Ca2PtGe3 (space group P6/mmm) by r2SCAN -> EPC constant λ 0.29, share of the total EPC constant due to the three lowest-frequency phonon branches 15 %, superconducting critical temperature T_c 0.00 K, T_c (anisotropic) 0.00 K, γ (with electron-phonon mass enhancement) 4.2 mJ/(K² mol of formula units), D(E_F) including both spins 0.23 per eV per atom
Co2Pt3Cu (space group P4/mmm, tetragonal) by PBEsol -> electron-phonon coupling strength in the minority spin channel 0.41, minority-spin transport electron-phonon coupling constant 0.50